compound	space group	system	functional	result
Sc₂O₂Te	P-3m1, #164	-	SevenNet-0 (machine-learned potential)	lowest zone-center optical phonon frequency (negative if imaginary) 102.3 cm-1
W5Cr	P4/mmm	-	HISS	lowest zone-center optical phonon frequency (negative if imaginary) 95.81 cm-1
RbAgPbF6	P312	-	HSE06	lowest zone-center optical phonon frequency (negative if imaginary) 33.77 cm-1
Cd2Au3Si	R-3m	-	HSE06	lowest zone-center optical phonon frequency (negative if imaginary) -47.68 cm-1
Cd2Sn2SSe3	P3m1	-	r2SCAN	lowest zone-center optical phonon frequency (negative if imaginary) -26.90 cm-1
beta1-trinickel silicide	-	uniaxial strain ε = +2% along [110]	r2SCAN	lowest zone-center optical phonon frequency (negative if imaginary) 199.3 cm-1
GaAl₂P₃	P3m1, #156	uniaxial strain ε = +1% along [0001]	PBEsol	lowest zone-center optical phonon frequency (negative if imaginary) 80.66 cm-1; mean phonon thermal conductivity κ_ph at a temperature of 300 K 43.84 W/mK; phonon thermal conductivity κ_ph in the plane normal to c at room temperature 49.60 W/mK; κ_ph ∥ c at room temperature 32.32 W/mK; mean phonon thermal conductivity κ_ph at room temperature, excluding phonon-isotope scattering 44.86 W/mK
Ba2ZnIn	Fm-3m	-	r2SCAN	lowest zone-center optical phonon frequency (negative if imaginary) 52.86 cm-1
AuNiO₂	R-3m, #166	-	SevenNet-0 (machine-learned potential)	lowest zone-center optical phonon frequency (negative if imaginary) 74.80 cm-1
Sr3NF3	P21/m	on the lattice of Ba3NF3	PET-MAD-S 1.6 (machine-learned potential)	lowest zone-center optical phonon frequency (negative if imaginary) -53.34 cm-1
ZnAsSe2S	P-1	on the lattice of ZnPSe2S	HSE06+D3(BJ)	lowest zone-center optical phonon frequency (negative if imaginary) 48.99 cm-1
AgMgAsS₄	I-4, #82	-	PBEsol	lowest zone-center optical phonon frequency (negative if imaginary) 63.34 cm-1; ε_∞ (isotropic average) 7.565; long-wavelength index of refraction (isotropic average) 2.751; refractive index difference n_e − n_o -0.104
CaNi₃Al₂	P6/mmm, #191	-	PET-OMat-S (machine-learned potential)	lowest zone-center optical phonon frequency (negative if imaginary) 40.57 cm-1
silicon disulfide (SiS₂)	C222₁, #20	-	PBEsol	lowest zone-center optical phonon frequency (negative if imaginary) -45.87 cm-1; ε_∞ (isotropic average) 5.488; long-wavelength index of refraction (isotropic average) 2.343
AuAsO₂	P2₁/m, #11	+1.6% biaxial strain in (001), no Poisson relaxation	PBEsol	lowest zone-center optical phonon frequency (negative if imaginary) 28.75 cm-1; ε_∞ (isotropic average) 7.735; long-wavelength index of refraction (isotropic average) 2.781
Ba₂HfOS₃	Immm, #71	-	HSE06	lowest zone-center optical phonon frequency (negative if imaginary) 17.01 cm-1